Calculated properties

BEEF-vdW on rescaled rev-vdW-DF2 geometries gives Zr substituting for one Mo atom at a depth of 0.7 Å in Mo(111) (remark: the same calculation in rev-vdW-DF2 missed its lab check on pure metals) a reaction energy ΔE for host + Zr(s) → Zr-substituted host + Mo(s) of -0.26 eV and a segregation energy ΔE_seg referenced to a like site 5.2 Å beneath the surface (negative values favour this site) of -0.34 eV.
r2SCAN with HSE06 band edges predicts that W on Zn's site in Zn4SeS3 (P-43m) (an ordered alloy, in the growth that favours it most, with chemical potentials relative to the elements of 0 eV for W and -0.61 eV for Zn) (remark: an unsure finite-size correction; not checked against measurements) has a charge-state +4 formation energy (E_F at the VB maximum) of 0.80 eV and a charge-state +3 formation energy (E_F at the VB maximum) of 0.42 eV.